Computed values

Task: estimate the DFT-PBEsol result for Sc5MnAl2C2 [I4/mmm] (remark: doubtful: the cell and its end members may not have kept one structure).
Answer: energy of mixing from Mn3AlC and Sc3AlC in the Pm-3m structure 73.26 meV/atom